Task: estimate the r2SCAN meta-GGA result for ordered CdS0.75Se0.25 (space group C2/m, #12).
Answer: cell length a 12.94 Å, length of lattice vector b 3.902 Å, length of lattice vector c 6.763 Å, density 6.170 g/cm^3, mean NN distance 2.721 Å and interaxial angle β in the conventional cell 100.1 degrees